In experiments on Ti0.5Al0.5N (alloy), the Young's modulus is 450 GPa (film, sputtered coating, approximate value, residual stress -1.5 GPa). Within LDA, TiAlN2 (P4/mmm) is found to have an average DOS within approximately ±0.4 eV of the Fermi level of 0.263 states/eV per atom, a Hill-averaged shear modulus G$_H$ of 206.0 GPa, an isotropic Young's modulus in the Voigt–Reuss–Hill (VRH) scheme of 499.4 GPa, a highest Γ-point phonon frequency of the simulation cell of 659.4 cm-1, an AlN–TiN mixing energy (Fm-3m endmembers as reference) of 170.5 meV atom⁻¹ and a Poisson's ratio from the Hill-averaged bulk and shear moduli of 0.212.
SnGe$_3$ (#160) was studied in optB88-vdW, where its average DOS within approximately ±0.2 eV of the Fermi level equals 0.087 states/eV per atom.
Cd3ZnO4 (P-43m) (+1% biaxial strain in the (110) plane) was studied in WC, where its lowest optical-branch frequency at the BZ center (negative for an imaginary mode) equals 77.95 cm-1.
Within PBEsol+SOC, CoPtCu (#129) is found to have a magnetic moment of 0.7 μB/atom.
RbBeSb (#187) was studied in DD-RSH-CAM, where its calculated lowest direct bandgap equals 1.654 eV.
Within GFN1-xTB (tight binding), In$_5$P$_4$Sb (#44) ((100) biaxial strain, ε = -3.6%) (remark: without LO-TO splitting) is found to have a highest phonon wavenumber at q = 0 (without LO–TO splitting) of 369 cm-1.
Within rev-vdW-DF2, ScPd$_4$CuGa$_2$ (#123) (remark: doubtful: it includes the strain energy of another functional's geometry) is found to have a ΔE$_f$ of -0.6 eV/atom.
MgGeP2O8 (C2/m) (+2% uniaxial strain along [001]) was studied in r2SCAN, where its unit cell dimension a equals 7.666 Å, its lattice parameter b equals 5.130 Å, its lattice constant c equals 6.489 Å, its volumetric mass density equals 3.735 g/cm3, its average nearest-neighbor distance equals 1.591 Å and its shortest Mg–neighbor distance in the first coordination shell equals 1.964 Å.